Q: What does r²SCAN give for the Y-Fe-Al compound Y₃Fe₂Al₄ [P1̄]?
A: The mean Bader charge (Y) is 1.43 e, the mean Bader charge (Fe) is -1.04 e and the mean Bader charge (Al) is -0.55 e.